crystal, system, functional, N-H bond length in the transition state (breaking bond) [Å], "magnitude of the imaginary vibrational wavenumber at the saddle point, slab kept rigid [cm-1]", net Bader charge of the adsorbate at the transition state [e], zero-point vibrational energy correction to the forward reaction barrier [eV]
the reaction N2H4* → NH2NH* + H* on Ir(211) precovered with 1.6 (Cp) per nm², 1.82 nm² cell, rev-vdW-DF2, 1.49, 1021, 0.02, -0.22